crystal; symmetry; system; method; median mean free path of heat carriers [nm]; median group speed of heat-conducting phonon modes [km/s]; median heat-carrier lifetime [ps]
tetragonal Cu2GaAlS4; I-4; 600 K; r2SCAN meta-GGA; 120; 3.1; 38
orthoferrite SmFeO3; Pnma; at 600 K; r2SCAN+U; 24; 3.0; 6.8
rhombohedral MgS (magnesium sulfide); R3m; 600 K; r2SCAN meta-GGA; 26; 3.2; 6.9
hexagonal Ga4TeSe3; P6_3mc; 600 K; r2SCAN+rVV10; 49; 2.0; 19
tetragonal Ag2CuInS4; I-4; 300 K; r2SCAN meta-GGA; 64; 1.8; 28
monoclinic Sn2WO5; P2_1/c; 300 K; r2SCAN+rVV10; 17; 1.6; 9.6
Mg2InCr3S8; R-3m; at 600 K; r2SCAN meta-GGA; 54; 3.0; 18
monoclinic Sb2S3 (antimony sulfide); C2/m; 300 K; r2SCAN+rVV10; 11; 1.8; 6.3
hexagonal BaPtTe; P6_3/mmc; 300 K; r2SCAN+rVV10; 22; 1.6; 14
perovskite KNiF3; Pm-3m; at 300 K; r2SCAN+U; 6.4; 2.8; 2.2
MgTa2S4; Imm2; at 300 K; r2SCAN meta-GGA; 68; 3.1; 23
tetragonal CuIn3P2S2; P-4m2; 300 K; r2SCAN meta-GGA; 150; 2.4; 70
rhombohedral RbNdS2; R-3m; 600 K; r2SCAN+rVV10; 11; 2.1; 5.4
triclinic YMnGeO5; P-1; 600 K; r2SCAN+U; 5.1; 2.9; 1.7
rhombohedral Cd5Te4S; R3m; 300 K; r2SCAN+rVV10; 100; 1.6; 57
monoclinic Sr2CoRuO6; C2/m; 600 K; r2SCAN+U; 2.5; 2.9; 1.3
hexagonal Zn2Mo3O8; P6_3mc; 600 K; r2SCAN+U; 30; 3.6; 6.5
tetragonal Hf3Ge; P4_2/n; 300 K; r2SCAN meta-GGA; 31; 2.0; 15
hexagonal Sm2OSeF2; P6_3/m; 600 K; r2SCAN meta-GGA; 12; 2.2; 5.7
monoclinic CaSeO3 (calcium selenite); P2_1/c; 600 K; r2SCAN meta-GGA; 7.6; 2.8; 2.5
tetragonal VN (vanadium nitride); I4_1md; 300 K; r2SCAN meta-GGA; 98; 6.0; 18
orthorhombic Ni2SeS; Cmm2; 300 K; r2SCAN meta-GGA; 34; 1.9; 16
Be2GeSiN4; I-4; at 600 K; r2SCAN meta-GGA; 67; 5.2; 11
calcium-ferrite-type CaGa2O4; -; 600 K; r2SCAN meta-GGA; 9.5; 3.8; 2.4
scheelite-type lanthanum arsenate; -; 300 K; r2SCAN meta-GGA; 31; 2.8; 8.7
monoclinic InSbSe; Pm; 300 K; r2SCAN+rVV10; 36; 1.3; 28
L12 TaRh3; -; 300 K; r2SCAN meta-GGA; 30; 1.8; 17
trigonal Ba2SrO3; P-3m1; 300 K; r2SCAN meta-GGA; 8.6; 2.3; 3.8
tetragonal Mg2Cd3Se5; I-4m2; 300 K; r2SCAN+rVV10; 74; 1.8; 47
monoclinic Sr2TiIrO6; C2/m; 300 K; r2SCAN meta-GGA; 6.4; 3.1; 2.6
orthorhombic SrSi2O5; Cmce; 600 K; r2SCAN meta-GGA; 6.5; 3.6; 2.0
monoclinic MnSc2S4; C2/m; 600 K; r2SCAN meta-GGA; 7.4; 3.1; 2.2